According to DFT-r2SCAN, tetragonal Y5Zn4Al [P4/mmm] has a free-carrier plasma energy without interband screening of 3.62 eV, a smallest principal Drude plasma energy ħω_p of 3.09 eV, a lowest-energy plasmon of 12.86 eV, a solar absorptivity of the opaque material of 47 %, a fraction of daylight transmitted by a 10-nm-thick film of 24 % and a hyperbolic bandwidth of 0.00 eV.
According to DFT-r2SCAN, Ti3TaRh [C2/m] has a free-carrier plasma energy without interband screening of 3.64 eV, a smallest principal Drude plasma energy ħω_p of 2.46 eV, a lowest-energy plasmon of 16.75 eV, a plasmonic figure of merit −ε′/ε″ at 633 nm of 0.19, a solar absorptivity of the opaque material of 38 % and a fraction of daylight transmitted by a 10-nm-thick film of 20 %.
According to DFT-r2SCAN, orthorhombic Y6Mg5Sb [Cmmm] has a free-carrier plasma energy without interband screening of 2.38 eV, a smallest principal Drude plasma energy ħω_p of 1.97 eV, a lowest-energy plasmon of 12.19 eV, a plasmonic figure of merit −ε′/ε″ at 633 nm of 0.22, a solar absorptivity of the opaque material of 44 % and a fraction of daylight transmitted by a 10-nm-thick film of 27 %.
According to DFT-r2SCAN, Zr2Ir3Si5 [Ibam] has a free-carrier plasma energy without interband screening of 2.50 eV, a smallest principal Drude plasma energy ħω_p of 1.90 eV, a lowest-energy plasmon of 20.86 eV, a solar absorptivity of the opaque material of 52 %, a fraction of daylight transmitted by a 10-nm-thick film of 24 % and a hyperbolic bandwidth of 0.00 eV.
According to DFT-r2SCAN, tetragonal LaYIr4Si4 [P4/mmm] has a free-carrier plasma energy without interband screening of 3.95 eV, a smallest principal Drude plasma energy ħω_p of 3.50 eV, a lowest-energy plasmon of 16.57 eV, a solar absorptivity of the opaque material of 49 %, a fraction of daylight transmitted by a 10-nm-thick film of 32 % and a hyperbolic bandwidth of 0.00 eV.
According to DFT-r2SCAN, monoclinic Y6RhP2Se3 [C2/m] has a free-carrier plasma energy without interband screening of 2.22 eV, a smallest principal Drude plasma energy ħω_p of 1.72 eV, a lowest-energy plasmon of 15.99 eV, a solar absorptivity of the opaque material of 60 %, a fraction of daylight transmitted by a 10-nm-thick film of 47 % and a hyperbolic bandwidth of 0.00 eV.
At the DFT-r2SCAN level, tetragonal YNiGa2Al4 [P4/mmm] shows a free-carrier plasma energy without interband screening of 4.55 eV, a smallest principal Drude plasma energy ħω_p of 4.42 eV, a lowest-energy plasmon of 15.17 eV, a solar absorptivity of the opaque material of 42 %, a fraction of daylight transmitted by a 10-nm-thick film of 20 % and a hyperbolic bandwidth of 0.00 eV.
At the DFT-r2SCAN level, hexagonal Mg3Ru2RhSn3 [P-62m] shows a free-carrier plasma energy without interband screening of 3.56 eV, a smallest principal Drude plasma energy ħω_p of 3.09 eV, a lowest-energy plasmon of 16.71 eV, a plasmonic figure of merit −ε′/ε″ at 633 nm of 0.04, a solar absorptivity of the opaque material of 45 % and a fraction of daylight transmitted by a 10-nm-thick film of 36 %.
According to DFT-r2SCAN, ZrSnTe [I4/mmm] has a free-carrier plasma energy without interband screening of 3.70 eV, a smallest principal Drude plasma energy ħω_p of 1.59 eV, a lowest-energy plasmon of 16.50 eV, a solar absorptivity of the opaque material of 48 %, a fraction of daylight transmitted by a 10-nm-thick film of 25 % and a hyperbolic bandwidth of 0.48 eV.
According to r2SCAN+rVV10, triclinic CuIn2Se3S [P1] has a free-carrier plasma energy without interband screening of 2.49 eV, a smallest principal Drude plasma energy ħω_p of 2.32 eV, a lowest-energy plasmon of 1.31 eV, an energy width of the transparent range above the plasmon of 0.00 eV, a solar absorptivity of the opaque material of 72 % and a fraction of daylight transmitted by a 10-nm-thick film of 84 %.
According to DFT-r2SCAN, Mg2Rh2Zn3 [C2/m] has a free-carrier plasma energy without interband screening of 4.36 eV, a smallest principal Drude plasma energy ħω_p of 3.74 eV, a lowest-energy plasmon of 13.14 eV, a plasmonic figure of merit −ε′/ε″ at 633 nm of 0.25, a solar absorptivity of the opaque material of 42 % and a fraction of daylight transmitted by a 10-nm-thick film of 31 %.
According to DFT-r2SCAN, Ca2IrAgC [P4/mmm] has a free-carrier plasma energy without interband screening of 4.72 eV, a smallest principal Drude plasma energy ħω_p of 2.45 eV, a lowest-energy plasmon of 7.67 eV, a plasmonic figure of merit −ε′/ε″ at 633 nm of 0.13, a solar absorptivity of the opaque material of 45 % and a fraction of daylight transmitted by a 10-nm-thick film of 45 %.
According to DFT-r2SCAN, tetragonal SrMnNiP2 [I-4m2] has a free-carrier plasma energy without interband screening of 3.43 eV, a smallest principal Drude plasma energy ħω_p of 2.86 eV, a lowest-energy plasmon of 16.00 eV, a solar absorptivity of the opaque material of 57 %, a fraction of daylight transmitted by a 10-nm-thick film of 40 % and a hyperbolic bandwidth of 0.00 eV.
At the DFT-r2SCAN level, tetragonal Hf2WSi2 [P4/mbm] shows a free-carrier plasma energy without interband screening of 2.64 eV, a smallest principal Drude plasma energy ħω_p of 2.53 eV, a lowest-energy plasmon of 19.74 eV, a solar absorptivity of the opaque material of 46 %, a fraction of daylight transmitted by a 10-nm-thick film of 24 % and a hyperbolic bandwidth of 0.00 eV.
According to DFT-r2SCAN, tetragonal BaAu6Si2 [P4/mmm] has a free-carrier plasma energy without interband screening of 4.89 eV, a smallest principal Drude plasma energy ħω_p of 4.34 eV, a lowest-energy plasmon of 18.46 eV, a solar absorptivity of the opaque material of 44 %, a fraction of daylight transmitted by a 10-nm-thick film of 34 % and a hyperbolic bandwidth of 0.00 eV.
According to DFT-r2SCAN, rhombohedral Yb2Au3Sn2 [R-3m] has a free-carrier plasma energy without interband screening of 2.72 eV, a smallest principal Drude plasma energy ħω_p of 2.03 eV, a lowest-energy plasmon of 12.43 eV, a plasmonic figure of merit −ε′/ε″ at 633 nm of 0.01, a solar absorptivity of the opaque material of 38 % and a fraction of daylight transmitted by a 10-nm-thick film of 20 %.